DFT results

r²SCAN run on monoclinic Ba3EuIr2O9 in C2/c finished: Eu atomic magnetic moment μ(Eu) = 5.99 μ_B, Ir atomic magnetic moment μ(Ir) = -0.21 μ_B
r²SCAN run on Ti2Ir3Zn2 in C2/m finished: ΔH_f = -0.67 eV atom⁻¹